Computed values

Within r²SCAN with HSE06's shift, Zr0.71Hf0.29O1.063N0.624 glass (remark: a learned potential made the glass) is found to have a computed Tauc gap of 3.32 eV and a refractive index at 633 nm of 2.452. Within r²SCAN with HSE06's shift, amorphous Si38Ge31Se31 (remark: a learned potential made the glass; this method failed a lab check: Tauc gap, between like materials) is found to have a computed Tauc gap of 0.986 eV. (Ta2O5)0.75(La2O3)0.25 glass was studied in r²SCAN with HSE06's shift (remark: a learned potential made the glass), where its computed Tauc gap equals 4.75 eV and its refractive index at 633 nm equals 2.109. Within r²SCAN with HSE06's shift, (SnO2)0.86(In2O3)0.075(ZrO2)0.065 glass (remark: a learned potential made the glass) is found to have a computed Tauc gap of 2.41 eV and a refractive index at 633 nm of 2.085. Ge36Se31S33 glass (at.%) was studied in r²SCAN with HSE06's shift (remark: a learned potential made the glass; this method failed a lab check: Tauc gap, between like materials), where its computed Tauc gap equals 1.84 eV. Within r²SCAN with HSE06's shift, amorphous Al41Hf36Zr23 oxide (remark: a learned potential made the glass) is found to have a computed Tauc gap of 5.50 eV and a refractive index at 633 nm of 1.976. Within r²SCAN with HSE06's shift, amorphous Ge21Sb11Se68 (remark: a learned potential made the glass; this method failed a lab check: Tauc gap, between like materials) is found to have a computed Tauc gap of 1.68 eV. Within r²SCAN with HSE06's shift, (ZrO2)0.443(HfO2)0.42(Al2O3)0.136 glass (remark: a learned potential made the glass) is found to have a computed Tauc gap of 5.34 eV and a refractive index at 633 nm of 2.055.